Calculations on boundary diffusion of B in hcp Ru along the (20-21)[1-210] symmetric tilt boundary with RPBE (remark: the same calculation in r2SCAN missed its lab check) yield a relative stability of substitutional B (energy above the lowest-energy B state there) of 0.93 eV and an interstitial B energy relative to the most stable B site there of 0.00 eV.